Calculated properties

r2SCAN meta-GGA predicts that zinc silicate phase II (temperature: 300) has a lattice thermal conductivity in its best direction at 300 K by the Boltzmann equation in r2SCAN of 11.02 W/(m K), a mean lattice thermal conductivity with one isotope of each element at 300 K by the Boltzmann equation in r2SCAN of 10.75 W/(m K), a share of the heat-carrying phonons' scattering that is by four-phonon collisions at 300 K by the Boltzmann equation in r2SCAN of 6.2 %, a free path beyond which half of the heat is carried at 300 K by the Boltzmann equation in r2SCAN of 81.0 nm, a lattice thermal conductivity along a at 300 K by the Boltzmann equation in r2SCAN of 10.22 W/(m K) and a lattice thermal conductivity along b at 300 K by the Boltzmann equation in r2SCAN of 10.22 W/(m K).
r2SCAN meta-GGA predicts that the (111) surface of Mn2NiBe in P4/nmm has a work function of 4.2 eV.
r²SCAN+rVV10 predicts that the (110) surface of RhPS in P213 has a surface energy of 2.1 J/m2.
r²SCAN, for the best-conducting or the mean polarisation gives tetragonal MgGe in P4/mmm, no. 123 an energy of the lowest plasmon for the best-conducting or the mean polarisation of 14.67 eV.